Calculated properties

AlMe3 adsorbed on GaN(10-10), with one F on each top Ga and one H on each top N, adsorbed as the whole molecule, 1.01 per square nanometre by rev-vdW-DF2//r2SCAN+rVV10 (remark: not checked against measurements; at best metastable, as a reacted form is lower in r2SCAN+rVV10) → adsorption energy referenced to half a gas-phase Al2Me6 dimer -0.45 eV